* GaAlN2, (11-20) film, about 8 Å thick: PBE electron affinity (EA) 3.53 eV
* HfO2, (100) film, about 8 Å thick: PBEsol electron affinity (EA) 3.17 eV
* Nb2HfBa3O9 (P4/mmm, #123), neutral vacant Ba site (VBa) (site 2 of 2), 30-atom cell: PBEsol (remark: doubtful: the average over energy may be far from the value at the Fermi level itself, and can even change the other way) density of electronic states g(E) within roughly 0.4 eV on either side of the Fermi level 0.166 states/eV per atom
* Ga3Ru (P42/mnm, #136), neutral vacant Ga site (VGa) (3-fold site), 32-atom cell: LDA average outward displacement of the defect's nearest neighbors 0.026 Å, maximum atomic displacement in the host lattice 0.127 Å
* Sb2SeS2 (Pnma, #62): MACE-MPA-0+D3(BJ) (machine-learned potential) formation energy from the elements -0.35 eV/atom
* TiZrHfN3 (P3m1, #156), Mo atom occupying a Ti lattice site (MoTi), under +3% of biaxial strain in the (0001) plane, 1 in 4: PBEsol density of electronic states g(E) within roughly 0.4 eV on either side of the Fermi level 0.362 states/eV per atom
* ReCoP (Pnma), (010) surface, 7.6 Å film: vdW-DF-C09 vacuum work function 5.06 eV
* Sn4Pd(110) surface (Ccce, #68), 8.6 Å film: PBEsol vacuum work function 4.26 eV
* Ga2InAsSb2 (P3m1, #156): LDA density of electronic states g(E) within roughly 0.4 eV on either side of the Fermi level 0.097 states/eV per atom
* HfTiSn2S8 (C2/m): PET-OMat-S+D3(BJ) (machine-learned potential) formation energy from the elements -0.98 eV/atom
* MgBrI, 2D sheet: PBEsol IP 6.18 eV
* Y4Ge3 (I-43d, #220): LDA density of electronic states g(E) within roughly 0.4 eV on either side of the Fermi level 0.416 states/eV per atom